Computed values

tetragonal SbAlPAs (P-4m2, #115) was studied in HSE, where its E<sub>f</sub> equals 0.04 eV per atom.
orthorhombic Ru<sub>3</sub>PdAl<sub>4</sub> (Pmmm, #47) was studied in r²SCAN+SOC, where its E<sub>f</sub> equals -0.84 eV per atom.
triclinic Rb<sub>2</sub>ScInI<sub>4</sub>Br<sub>2</sub> (P-1, #2) was studied in r²SCAN, where its E<sub>f</sub> equals -1.64 eV per atom.
tetragonal ZrCuGeSi (P4/nmm, #129) was studied in r²SCAN, where its E<sub>f</sub> equals -0.53 eV per atom.
rhombohedral WTi<sub>2</sub>VC<sub>4</sub> (R3m, #160) was studied in GGA-PBEsol, where its E<sub>f</sub> equals -0.60 eV per atom.
tetragonal Nb<sub>3</sub>B<sub>2</sub> (P4/mbm, #127) was studied in RPA@r²SCAN (remark: doubtful: it includes the strain energy of another functional's geometry), where its E<sub>f</sub> equals -0.70 eV per atom.
Within GGA-PBEsol, orthorhombic Y<sub>2</sub>PtGe (Amm2, #38) is found to have an E<sub>f</sub> of -1.10 eV per atom.
orthorhombic CsAuCuTe<sub>2</sub> (Cmme, #67) was studied in MACE-MPA-0 (machine-learned potential), where its E<sub>f</sub> equals -0.45 eV per atom.
Within LDA, monoclinic ordered PbS<sub>0.4</sub>Te<sub>0.6</sub> (C2/m, #12) is found to have an E<sub>f</sub> of -0.45 eV per atom.
Within r²SCAN, rhombohedral HfSi<sub>3</sub>C<sub>4</sub> (R3m, #160) is found to have an E<sub>f</sub> of -0.21 eV per atom.
cubic PtZnAgSb (F-43m, #216) was studied in HSE, where its E<sub>f</sub> equals -0.03 eV per atom.
Within LDA, rhombohedral Bi<sub>2</sub>Sn<sub>3</sub>P<sub>6</sub> (R3m, #160) (remark: doubtful: it includes the strain energy of another functional's geometry) is found to have an E<sub>f</sub> of 0.04 eV per atom.
LiInSeTe (R3m) was studied in vdW-DF-C09, where its E<sub>f</sub> equals -0.70 eV per atom.
tetragonal Cu<sub>6</sub>TaVS<sub>8</sub> (P-4m2, #115) was studied in PET-OMat-S (machine-learned potential), where its E<sub>f</sub> equals -0.62 eV per atom.
hexagonal CuHgAs (P6<sub>3</sub>mc, #186) was studied in HSE (remark: doubtful: it relaxed to a cell whose proportions differ from the given one's by over 8%), where its E<sub>f</sub> equals 0.08 eV per atom.
tetragonal Pt<sub>4</sub>NiPd<sub>3</sub>Si<sub>4</sub> (I-42m, #121) was studied in r²SCAN, where its E<sub>f</sub> equals -0.61 eV per atom.
monoclinic Rb<sub>2</sub>PbCd<sub>2</sub>Se<sub>4</sub> (C2/m, #12) was studied in WC, where its E<sub>f</sub> equals -0.87 eV per atom.
Within SevenNet-0 (machine-learned potential), tetragonal La<sub>4</sub>P<sub>3</sub>Se (I4/mmm, #139) is found to have an E<sub>f</sub> of -1.74 eV per atom.
Within GGA-PBEsol, trigonal Sr<sub>3</sub>SSe<sub>2</sub> (P-3m1, #164) is found to have an E<sub>f</sub> of -2.12 eV per atom.
Within PET-OMat-S (machine-learned potential), orthorhombic Ge<sub>7</sub>C<sub>3</sub> (Imm2, #44) is found to have an E<sub>f</sub> of 0.53 eV per atom.
Within GGA-PBEsol, tetragonal Mg<sub>2</sub>GeO<sub>4</sub> (I-42m, #121) is found to have an E<sub>f</sub> of -2.29 eV per atom.
orthorhombic Ta<sub>4</sub>CuIrAl<sub>4</sub> (Amm2, #38) was studied in LDA (remark: doubtful: it includes the strain energy of another functional's geometry), where its E<sub>f</sub> equals -0.31 eV per atom.
tetragonal CaHfN<sub>2</sub> (I4<sub>1</sub>/amd, #141) was studied in LDA (remark: doubtful: it includes the strain energy of another functional's geometry), where its E<sub>f</sub> equals -1.90 eV per atom.
Within LDA, monoclinic ordered MoSe<sub>1.75</sub>S<sub>0.25</sub> (Cm, #8) (remark: doubtful: it includes the strain energy of another functional's geometry) is found to have an E<sub>f</sub> of -0.64 eV per atom.